* TiCu6Al6 (space group Immm): vdW-DF-cx N(E) within ~0.4 eV of EF 0.327 states/eV per atom
* GeTe (germanium telluride) (space group P63/mmc): vdW-DF-cx N(E) within ~0.2 eV of EF 0.165 states/eV per atom, average vF 5.976 10⁵ m/s
* nevskite (bismuth monoselenide) (space group P-3m1), -1.5% uniaxial strain along [1-100]: r2SCAN+D3(BJ) ΔE vs. the undeformed cell 0.932 meV/atom, uniaxial stress (tension positive) -0.777 GPa
* K5AuO2Se (space group P4/mmm): GGA-PBEsol Voigt–Reuss–Hill shear modulus 12.42 GPa, E_Hill 32.25 GPa, C11 49.39 GPa, C12 7.87 GPa, C13 14.82 GPa